Computed values

PBEsol+DMFT gives GdRuO4 (001) [P2_1/c, no. 14] (slab thickness = 7.2 Å) (remark: not the ground state) a largest paramagnetic-state d-shell local moment at long times of 0.845 Bohr magnetons and a max. d-shell μ_inst of 1.900 Bohr magnetons.